With HSE06 on r2SCAN geometries, we obtain for an In atom (bonded to 5 O at 2.08 to 2.21 Å) in a-InGaZnO4 obtained at a quenching rate of 3 K ps⁻¹ (defect-free, quenched sample 8) (remark: such values missed their lab check, which had only other elements; a learned potential made the glass) a quadrupole coupling C_Q of ¹¹⁵In of 95 MHz.